Formula & Space group & Method & r2SCAN-calculated ε_inf \\
\hline
MoCu2Se4 & I-42m & r2SCAN & 8.24 \\